Calculated properties

AgCo [P-6m2, #187] was studied in PBEsol (remark: without LO-TO splitting), where its highest zone-center phonon frequency equals 229 cm-1.
Within PBEsol, the (110) face of L10 PtNi (thickness t = 7.6 Å) is found to have a surface energy of 2.42 J/m2.
Ti<sub>4</sub>HfTa<sub>3</sub>Si<sub>8</sub> [Pmm2, #25] was studied in PBEsol (remark: doubtful: it includes the strain energy of another functional's geometry), where its formation energy equals -0.48 eV/atom.
The neutral V<sub>C</sub> defect (site 2 of 3) in GeSi<sub>8</sub>C<sub>3</sub> [P3m1, #156] (36 atoms per supercell) was studied in PBE+D3, where its density of states within about 0.4 eV of the Fermi level equals 0.160 states/eV per atom.
Within PBE, the (010) face of Si<sub>2</sub>CGe [Cm, #8] (thickness t = 3.4 Å) is found to have an electron affinity of 4.02 eV.
Within PBEsol, HfNbN2 [P4/mmm] is found to have a theoretical band gap of 0.00 eV.
Ga<sub>4</sub>In<sub>2</sub>La [Cmm2, #35] was studied in r2SCAN, where its theoretical band gap equals 0.00 eV.
A neutral Cu vacancy (site 2 of 4) in AuCu2I3 [P3m1] (36-atom cell, from the pure elements) was studied in LDA (remark: doubtful: it includes the strain energy of another functional's geometry), where its formation energy equals -0.15 eV.
Within r²SCAN+D3(BJ), the Br<sub>Te</sub> defect (site 4 of 8) in Mo<sub>3</sub>VTe<sub>8</sub> [Pm, #6] (1 out of 16) is found to have a substitution energy of -0.47 eV.
Within SCAN, Ge3Si3N8 [Pm] is found to have a theoretical band gap of 3.55 eV.
The (11-20) face of ordered MgS<sub>0.25</sub>Se<sub>0.75</sub> [P-6m2, #187] (thickness t = 6.7 Å) was studied in HSE06@PBE, where its theoretical smallest direct gap equals 3.200 eV.
Ti<sub>3</sub>CN<sub>2</sub> [P-3m1, #164] was studied in PBE, where its formation energy equals -1.48 eV/atom.